Simulation summary

compound & symmetry & theory & result \\
\hline
NbBS & P3̄m1 & r2SCAN+rVV10 & ħω_p (intraband, unscreened) 2.79 eV; lowest principal unscreened plasma frequency 0.67 eV; lowest plasmon energy 22.37 eV; solar energy absorption of an opaque layer 55 %; T_vis of a 10 nm film 31 %; width of the energy range where the principal components of Re ε differ in sign 0.00 eV \\
GaFe₁₀B₃ & Fm3̄m & r²SCAN & boron 2p occupation number per atom 2.9; EF-referenced center of mass of the occupied B 2p partial DOS -4.42 eV \\
Ga₄Ir₃NiCa₂ & P4̄m2 & r²SCAN & elastic constant C11 158 GPa; elastic constant C12 84.0 GPa; elastic constant C13 118 GPa; elastic constant C33 182 GPa; elastic constant C44 35.8 GPa; elastic constant C66 39.4 GPa \\
GaCa₂F₇ & Pnma & r²SCAN & principal EFG component Vzz at the Ga site 1.85 ×10²¹ V/m²; EFG asymmetry (Ga) 0.71; abs(CQ) for Ga 7.66 MHz; highest NQR transition frequency for Ga 4.14 MHz \\
VFr₂I₆ & R3̄m & r2SCAN+U+rVV10 & Fermi-level density of states 1.20 per eV per atom \\
KFrN₄ & I4₁/amd & r²SCAN & interband ε2 at 0.5 eV 15; interband ε2 at 0.75 eV 6.4; interband ε2 at 1 eV 2.1; interband ε2 at 1.25 eV 0.31; interband ε2 at 1.5 eV 0.05; interband ε2 at 2 eV 0.02 \\
TiCs₂Te₂Se & P1̄ & r2SCAN+rVV10 & average Bader charge of Cs 0.79 e; average Bader charge of Ti 1.57 e; average Bader charge of Te -1.03 e; average Bader charge of Se -1.08 e \\
Al₄Zn₂Ba & Cmmm & r²SCAN & reflectance at 450 nm 68 %; reflectance at 550 nm 69 %; reflectance at 633 nm 72 %; reflectance at 650 nm 73 % \\
KS₂ (dipotassium tetrasulfide) & I4̄2d & r2SCAN+rVV10 & splitting of the top two valence bands 0.00 eV \\
AlCu₁₁Y & C2/m & r²SCAN & reflectance at 450 nm 59 %; reflectance at 550 nm 62 %; reflectance at 633 nm 73 %; reflectance at 650 nm 74 % \\
Cu₂Ni₄Sr₃P₆ & Immm & r²SCAN & reflectance at 450 nm 32 %; reflectance at 550 nm 38 %; reflectance at 633 nm 43 %; reflectance at 650 nm 44 % \\
Sr8RhAu2 & C2/m & r²SCAN & Fermi-level density of states 0.64 per eV per atom \\
Cs₂PdCl₄ (caesium tetrachloropalladate(II)) & P4/mmm & r2SCAN+rVV10 & bulk modulus B0 13 GPa \\
AuKPSe₂S & C2/m & r2SCAN+rVV10 & formation energy per atom -0.6 eV/atom \\
BiInO3 & Pcca & HSE06 & theoretical minimum vertical gap between the valence and conduction bands 2.55 eV; theoretical fundamental gap including spin–orbit effects 2.42 eV; theoretical smallest same-k valence-to-conduction gap with SOC 2.42 eV \\
PtRh₃Ba₂Sb₄ & P4̄m2 & r²SCAN & Fermi-level density of states 0.55 per eV per atom \\